First-principles data

When Hf3VO8 in C2/m, monoclinic is calculated with PBEsol, the mean bond length at the Hf site for 6-fold coordination is 2.073 angstrom.
We ran r²SCAN on CdMg4ZnO6 in P1, triclinic (remark: doubtful: it includes the strain energy of another functional's geometry) and found that its enthalpy of formation is -2.41 eV/atom.
When the (100) surface of SrAg2AlSb in I4mm, tetragonal (d_slab = 8.9 Å) is calculated with PBE+D3(BJ) (remark: doubtful: it includes the strain energy of another functional's geometry), the surface energy σ is 1.13 J/m2.
We ran MACE-MPA-0 (machine-learned potential) on a neutral Mg-site vacancy (site 1 of 2) in Mg3ZnO4 in R-3m, rhombohedral (32-atom supercell, elemental reference states) and found that its E_form is 6.42 eV.
We ran PBEsol on the (100) surface of SiSn in Pmm2, orthorhombic (14.7-Å-thick slab passivated with hydrogen) and found that its electron affinity is 3.68 eV.
When the (10-11) surface of NiFe in R-3m (4.3 Å film) is calculated with r²SCAN, the DOS near E_F (about ±0.2 eV) is 0.938 states/eV per atom, the near-E_F spin polarization is -68.50 % and the maximum atom-resolved spin moment is 2.971 μB.
When a neutral Ba-site vacancy in BaSrZn2Ge2 in P-6m2, hexagonal (24-site supercell) is calculated with PBE, the mean outward NN displacement Δr around the defect is -0.017 angstrom and the maximum host-atom displacement is 0.072 angstrom.
We ran PBE on a Cu-for-Ru substitution in LaRu2P2 in I4/mmm, tetragonal (site fraction 1/10) (remark: doubtful: it includes the strain energy of another functional's geometry) and found that its substitution energy is 1.48 eV.